Simulation summary

At the PBEsol on r2SCAN geometries level, Zr_Ta in a-Cu50Ta50 (averaged over sites) (remark: not checked against measurements; a learned potential made the glass; only 1 site gave a value; sites were chosen for an easy hop of the host's atom) shows an E_bind to an adjacent Ta vacancy (> 0 for attraction) of 0.77 eV.

According to RPBE on r2SCAN geometries, Zr_Ta in a-Ru37Ta37N26 (averaged over sites) (remark: not checked against measurements; a learned potential made the glass; only 2 sites gave a value; sites were chosen for an easy hop of the host's atom) has an E_bind to an adjacent Ta vacancy (> 0 for attraction) of -0.11 eV, a ΔE‡ for the hop into a neighboring Ta vacancy of 1.03 eV and an activation energy of the vacancy hop relative to that of Ta itself (difference in barriers minus vacancy binding) of -0.36 eV.

According to PBEsol on r2SCAN geometries, Zr on Ta's site in amorphous TaC (mean over sites) (remark: not checked against measurements; a learned potential made the glass; sites were chosen for an easy hop of the host's atom) has an E_bind to an adjacent Ta vacancy (> 0 for attraction) of 0.27 eV, a ΔE‡ for the hop into a neighboring Ta vacancy of 1.04 eV and an activation energy of the vacancy hop relative to that of Ta itself (difference in barriers minus vacancy binding) of -0.72 eV.

According to r2SCAN, Pd_Ta in a-Ni50Ta50 (averaged over sites) (remark: not checked against measurements; a learned potential made the glass; only 2 sites gave a value; sites were chosen for an easy hop of the host's atom) has an E_bind to an adjacent Ta vacancy (> 0 for attraction) of -0.21 eV and a ΔE‡ for the hop into a neighboring Ta vacancy of 0.40 eV.